Calculated properties

When InGaPSb (space group Pmm2) is calculated with vdW-DF2, the lowest zone-centre optic mode frequency (negative when imaginary) is 24.51 cm^-1.
When Cs2SrCdBr6 (space group Fm-3m) is calculated with PET-MAD-S 1.6 (machine-learned potential), the lowest zone-centre optic mode frequency (negative when imaginary) is -53.28 cm^-1.
We ran r2SCAN+D3(BJ) on AuK3O2 (space group Ibam, No. 72) and found that its lowest zone-centre optic mode frequency (negative when imaginary) is 62.50 cm^-1, its relative permittivity εr (electronic contribution, averaged over directions) is 3.492 and its n∞ (orientational average) is 1.869.
When C2STa3 (space group P63/mmc, No. 194) is calculated with GGA-PBEsol, the lowest zone-centre optic mode frequency (negative when imaginary) is 58.55 cm^-1, the phonon contribution to the basal-plane electrical resistivity at 300 K is 32.68 μΩ·cm, the c-axis resistivity due to electron-phonon scattering at 300 K is 33.09 μΩ·cm, the total EPC strength λ is 0.685 and the electron MFP at 300 K is 4.170 nm.
We ran MACE-MPA-0 (machine-learned potential) on Ag2Li2Se4Ti (space group C222, No. 21) and found that its lowest zone-centre optic mode frequency (negative when imaginary) is -150.2 cm^-1.
When S5SnZn4 (space group Imm2, No. 44) (using the SnZn4Se5 cell parameters) is calculated with r2SCAN meta-GGA, the lowest zone-centre optic mode frequency (negative when imaginary) is -114.0 cm^-1.
We ran GGA-PBEsol on FeNbV (space group Imma, No. 74) ((010) plane strained biaxially by +1.2%) and found that its lowest zone-centre optic mode frequency (negative when imaginary) is 103.0 cm^-1.
We ran r2SCAN meta-GGA on As2In4NP (space group I-4, No. 82) and found that its lowest zone-centre optic mode frequency (negative when imaginary) is 62.10 cm^-1.